| Compound | Space group | System | Theory | Remark | Result |
|---|---|---|---|---|---|
| amorphous In-Ga-Zn oxide (In:Ga:Zn = 5:1:6) | - | O atom (bonded to 3 In; to 4 In without the defect; 2.69 Å from the defect) at an O vacancy (charge 0; the missing O was bonded to 1 In, 1 Ga and 1 Zn; nearest metals Ga at 1.5 Å, Zn at 1.7 Å, In at 2.4 Å, Zn at 3.2 Å and In at 3.7 Å) | DFT (r2SCAN) | not checked against measurements; a learned potential made the glass; with the core hole its sign may differ | O 1s binding energy shift in the initial-state approximation, relative to the O mean in the pristine film -0.16 eV; initial-state O 1s core-level binding energy shift relative to the same atom in the defect-free structure -0.15 eV |
| CH3CCHC(CH)O on Mo(321) | - | - | r2SCAN+rVV10//rev-vdW-DF2 | the same calculation in rev-vdW-DF2 missed its lab check | formation energy taking CH4(g), H2O(g) and H2(g) as reference states 3.38 eV |
| Al3 N4 Y1 | Cm | iron interstitial, alloy with an ordered atomic arrangement | DFT (r2SCAN) | this charge state isn't settled | shortest Fe–N bond length, q = +3 1.93 Å; shortest Fe–N bond length, q = +2 1.98 Å; shortest Fe–N bond length, q = -1 1.91 Å; shortest Fe–N bond length, q = -3 1.92 Å |
| methyl-terminated amorphous SiO2 with residual OH (2.8 Si-CH3 and 1.4 OH per nm²), a model of SiOCH | - | reaction O-H* + AlCl3 → O-AlCl2* + HCl, 1.45 nm² supercell | optB88-vdW//r2SCAN+rVV10 | r2SCAN+rVV10 missed its lab check on barriers; a lower path may exist; one patch of a glass that a learned potential made; the slab may have a lower form | activation energy Ea referenced to the adsorbed state 0.69 eV; apparent activation energy relative to the separated reactants -0.73 eV |
| wurtzite AlN with Ca on 16.7% of the cation sites and Ti on 16.7% of the cation sites | - | (0001) film at +2% biaxial strain, one quasi-random Al32Ca8Ti8N48 cell, single domain | DFT-LDA | the same calculation in r2SCAN+rVV10 missed its lab check | d33,f (clamped film, out-of-plane) 12.06 pm/V |
| ordered Hf0.5Zr0.5O2 | Pc | aluminum-aluminum pair (Al_Hf–Al_Hf), polar orthorhombic phase, Hf and Zr in alternate (001) planes, charge -2, atom: Al with 6 O at 1.89 to 2.17 Å, part of the defect | HSE06 ΔSCF on r2SCAN geometries | such values missed their lab check, which had only other elements | Al 2p XPS chemical shift vs. Al on the Hf site (q = -1) -0.30 eV |
| the gas-phase dissociative ionization e⁻ + W(C2H4)(CO)5 → W(CO)5⁺ + C2H4 + 2 e⁻ | - | - | ωB97M-V//ωB97X-D3(BJ) | not checked against measurements; far from the other functionals | thermodynamic threshold energy at 0 K 9.38 eV |
| Li5 N3 Ni3 | P-62m | orientation-averaged, single crystal, diffuse surface scattering (p = 0) | PBEsol + a Boltzmann size-effect model | not checked against measurements; its bulk resistivity comes from a calculation that missed its lab check | resistivity of a 5 nm wide square wire at 295 K 430 micro-ohm cm; resistivity of a 10 nm wide square wire at 295 K 229 micro-ohm cm; resistivity of a 20 nm wide square wire at 295 K 128 micro-ohm cm; resistivity of a 50 nm wide square wire at 295 K 69.0 micro-ohm cm |
| single adsorbed Ru atom on Ru(0001) surface-alloyed with Mg to 25% of the top layer | - | - | RPBE | the same calculation in r2SCAN+rVV10 missed its lab check on metal adatoms; the added element's arrangement is assumed | Ead, free-atom reference (negative for exothermic adsorption) -5.330 eV |
| GaAl7N8 | Cm | B on N's site, an ordered alloy, on the 4b site with 3 Al + 1 Ga neighbours at a mean 1.90 Å | DD-RSH-CAM | this charge state isn't settled | shortest B–N bond length, q = +4 1.49 Å; off-centre displacement of the B atom at charge +4 2.50 Å; shortest B–N bond length, q = +3 1.51 Å; off-centre displacement of the B atom at charge +3 1.84 Å; shortest B–Ga bond length, q = +1 2.11 Å; off-centre displacement of the B atom at charge +1 0.03 Å |
| substitutional germanium (Ge_Ga) with additional hydrogen near the a-Al2O3/a-InGa3Zn2O8 heterointerface | - | 2.1 Å from interface 1 on the amorphous InGa3Zn2O8 side | DFT (r2SCAN) | one site in one model; shallow levels aren't counted; includes a wider rearrangement of the stack | only stable charge state within the gap of amorphous InGa3Zn2O8 2 e |
| reaction Rh(acac)2* → Rh(acac)* + acac* on Al/Rh-terminated RhAl(110) | - | acac: acetylacetonate | rev-vdW-DF2 | this method missed its lab check; the barrier may be far too high, as the path may not begin at the reactant's lowest pose | transition-state energy relative to the adsorbed reactant 1.03 eV |
| reaction 1/2 Co2(CO)8(g) + 4 SiH2I2(g) → CoSi2(s) + 2 SiI4(g) + 4 CO(g) + 4 H2(g) | - | - | r2SCAN+rVV10//rev-vdW-DF2 | this method missed its lab check, putting depositions too far uphill | ΔE_rxn (electronic) 1.67 eV; Gibbs reaction energy at 200 °C, all gases at 1 bar each -1.67 eV; Gibbs reaction energy at 300 °C, all gases at 1 bar each -2.29 eV; Gibbs reaction energy at 400 °C, all gases at 1 bar each -2.92 eV |
| gaseous SnMe2Br | - | name: bromodimethyltin | CCSD(T)//ωB97X-D3(BJ) | not checked against measurements | vertical IE 7.81 eV; ionization energy (adiabatic) 6.92 eV; vertical electron affinity (VEA) 1.72 eV; adiabatic electron affinity Eea 2.44 eV; VDE of the anion 2.87 eV |
| gas-phase reaction YCp2(NiPr2) → YCp2 + NiPr2 | - | - | PBE0-D3(BJ) | - | R(Y-N_LG) in the reactant, LG = leaving group 2.183 Å; cumulative Wiberg-Mayer bond order of the leaving ligand to the remaining fragment 0.79; relaxed bond stiffness (inverse compliance) of the bond being cleaved 195 N/m; Q_Bader(L), L = leaving ligand, reactant geometry -0.70 e; unrelaxed electronic dissociation energy 364 kJ mol⁻¹ |
| reaction HfCpN* → HfN* + (Cp)* on Hf/N-terminated HfN(100) | - | - | RPBE//rev-vdW-DF2 | the program warned about an electronic state; DFT didn't follow the whole path | transition-state energy relative to the adsorbed reactant 1.25 eV |
| InGaZnO4 in the amorphous state | - | Zn atom (bonded to 5 O; 2.69 Å from the defect) at interstitial H (charge +1; as a hydroxyl; nearest metals Ga at 2.4 Å, Zn at 2.5 Å, Zn at 2.7 Å, Zn at 2.8 Å and Ga at 3.0 Å) | DFT (r2SCAN) | such values missed their lab check; a learned potential made the glass | C_Q(⁶⁷Zn) -16.8 MHz; electric field gradient asymmetry parameter 0.73 |
| amorphous HfO2 with 6.7 OH/nm² | - | p-toluidine adsorbed, 1.19 nm² supercell | transition-state theory on HSE06-D3(BJ)//r2SCAN+rVV10 | not checked against measurements; one patch of a glass that a learned potential made | Arrhenius activation energy Ea,des for desorption of the intact molecule, T = 250 °C 1.58 eV; decadic logarithm of the molecular desorption rate constant in s⁻¹ at 150 °C 0.0; decadic logarithm of the molecular desorption rate constant in s⁻¹ at 250 °C 3.6; decadic logarithm of the molecular desorption rate constant in s⁻¹ at 350 °C 6.0; decadic logarithm of the molecular desorption rate constant in s⁻¹ at 450 °C 7.8 |
| Si(001)-2×1 with H termination | - | reaction GeH3SiH3(g) + H* → SiH3* + GeH4(g) (exchange with a surface group; the two bonds swap partners) at a surface Ge atom next to Ge, 2.36 nm² supercell | HSE06-D3(BJ)//r2SCAN+rVV10 with a ωB97M-V cluster correction | not checked against measurements | forward barrier from the adsorbed state 2.65 eV; energy of the transition state with respect to the infinitely separated reactants 2.16 eV; reverse barrier height measured from the adsorbed product state 2.74 eV; overall barrier Eb (biggest climb from any state to a downstream state, up to and including desorption) 2.65 eV |
| C1 Si1 | P63mc | vacancy on the Si sublattice at the C core of the 90° Shockley partial in the basal plane, 4H polytype, Burgers vector 1/3⟨1-100⟩, line along ⟨11-20⟩, glide plane (0001), core structure: glide set, with the double-period reconstruction, one defect per 12.3 Å of line | HSE06 on r2SCAN geometries | not checked against measurements; a neighbour fills the vacancy at the core or in the bulk | charge transition level ε(+2/+1) in the bulk, relative to the VBM 1.31 eV; charge transition level ε(+1/-1) in the bulk, relative to the VBM 2.05 eV; charge transition level ε(-1/-2) in the bulk, relative to the VBM 2.41 eV; charge transition level ε(-2/-3) in the bulk, relative to the VBM 2.68 eV |
| an O vacancy near the interface of Al2O3 on Ge(001) | - | 0.4 Å into the amorphous Al2O3 from interface 1, the upper (001) face of Ge against Al2O3, total charge 0, reaction: among the atoms of the O vacancy + H2, a step that breaks Ge-H, Ge-H and Al-O and forms Ge-H, Ge-H, Ge-O, O-Al, Al-O and Al-H | r2SCAN + harmonic transition-state theory | one path at one site in one model; a more direct path may be much lower; only H's modes are counted, with one too many at the saddle; no tunnelling; not checked against measurements | H/D KIE for the forward step at 125 °C 1.8; H/D KIE for the forward step at 400 °C 1.3; reverse H/D kinetic isotope effect at 125 °C 1.6; reverse H/D kinetic isotope effect at 400 °C 1.2 |
| zero-bias MIM junction of FE Hf0.5Zr0.5O2(001) (Pca2_1) with Mo(110) on both sides | - | 8 cation planes thick, ordered alloy, bcc Mo strained to fit the film, abrupt single-domain model, polarization counted from cubic fluorite, with 1/6 O removed for each outermost cation at its top interface, polarized away from the top interface, planes counted from the interface that the polarization points away from | r2SCAN+rVV10 | not checked against measurements | cation ⟨q_Bader⟩ in cation layer 7 2.66 e; cation ⟨q_Bader⟩ in cation layer 8 2.27 e |
| free-standing (01-11) film of 6 cation layers cut from hexagonal (P-3m1) La2O3 | - | 2×1 slab supercell, top and bottom each binding 1 NH3 per 55 Å² cell, (hkl) in the 3.9 × 3.9 × 6.1 Å setting | one-shot HSE06 on r2SCAN+rVV10 orbitals and geometries | not checked against measurements | surface energy σ (mean of both faces, relative to the crystal and free NH3 at 0 K) 0.46 J m⁻²; energy relative to the bulk hexagonal (P-3m1) phase and free NH3 at 0 K 131.2 meV per cation; energy of adsorption on the initially bare film, per NH3 (negative when energetically favoured) -0.726 eV |
| dipolar dissociation (DD) channel e + C3F6 → F⁻ + [CF3CFCF]⁺ + e (gas phase, rearranged cation) | - | parent molecule: hexafluoropropene | r2SCAN-D4//ωB97X-D3(BJ) | not checked against measurements | thermodynamic threshold energy at 0 K 9.30 eV |
| As1 In1 | - | zinc interstitial | DD-RSH-CAM | - | shortest Zn–As bond length, q = +2 2.60 Å |
| amorphous In-Zn oxide (In:Zn = 1:3) | - | O atom (bonded to 1 In and 3 Zn; 3.94 Å from the defect) at an O vacancy (charge 0; the missing O was bonded to 1 In and 3 Zn; nearest metals Zn at 1.7 Å, Zn at 1.9 Å, In at 2.2 Å, Zn at 2.4 Å and Zn at 3.1 Å) | DFT (r2SCAN) | such values missed their lab check; a learned potential made the glass; it may ionize in a larger cell | electric quadrupole coupling constant C_Q of the O-17 nucleus 1.49 MHz; electric field gradient asymmetry parameter 0.84 |
| CH3C(C)CH(a) → CH3CC(a) + CH(a) at the Si-terminated Mo5Si3(110) surface | - | - | RPBE//rev-vdW-DF2 | not checked against measurements | reaction energy at infinite separation of the adsorbed species -0.02 eV |
| bare Ru(0001) versus methylated amorphous SiO2 (a model of SiOCH), with 2.8 Si-CH3 and 1.4 OH per nm² | - | initial uptake of (2,4-dimethylpentadienyl)(ethylcyclopentadienyl)ruthenium after the inhibitor acetic acid (100 Pa; a layer with a one-molecule gap in each cell wherever it stays, which leaves SiOCH with none), partial pressure of the precursor: 10 Pa | transition-state theory on r2SCAN+rVV10 (no better than guessing on published processes) | this method missed its lab check on sticking probabilities; first steps on ideal surfaces, not a film's selectivity; one patch of a glass that a learned potential made; the limits are for a further step that takes 1 s or no time; the slab may have a lower form; this approach missed its lab check on selectivity; uptake on Ru(0001) is rough; uptake on SiOCH may be too low | lower bound on the uptake rate on Ru(0001) relative to that on SiOCH at 150 °C, as log10 -5.3; upper bound on log10 of the uptake-rate ratio, Ru(0001) to SiOCH, at 150 °C -3.8 |
| Au monomer on Pd(111) | - | - | r2SCAN+rVV10 | this method missed its lab check on barriers; the slab's magnetism may be an artefact | minimum activation energy for surface diffusion by hopping 0.132 eV |
| Ni(iPr-amd) adsorbed on Al/Ni-terminated NiAl(110) | - | iPr-amd: N,N'-diisopropylacetamidinate | r2SCAN+rVV10//rev-vdW-DF2 | the same calculation in rev-vdW-DF2 missed its lab check | formation energy relative to Ni(s), CH4(g), NH3(g) and H2(g) 7.07 eV |
| amorphous Si3N4 surface with 4.3 NH2 nm⁻² and 4.3 NH nm⁻² | - | H2 adsorbed on a full inhibitor layer of benzotriazole (bound by benzotriazole + NH2* → C6H4N3* + NH3; 3.4 per nm²), 1.16 nm² supercell | optB88-vdW//r2SCAN+rVV10 | r2SCAN+rVV10 missed its lab check on layers' densities and losses; one patch of a glass that a learned potential made; the slab has a lower form | non-dissociative adsorption energy (negative if bound) -0.19 eV |
| complex formation step CH5N + [Ru(H2O)6]³⁺ ⇌ [Ru(CH5N)(H2O)5]³⁺ + H2O in aqueous medium | - | ligand, in any protonation state: methylamine | ωB97M-V/SMD//B3LYP-D4 with no outer waters | this method missed its lab check; the method's mean absolute error on like measurements is 8.1 log units | binding constant expressed as log10 K at 25 °C 11.5; standard reaction free energy ΔG° at 25 °C -65.7 kJ mol⁻¹ |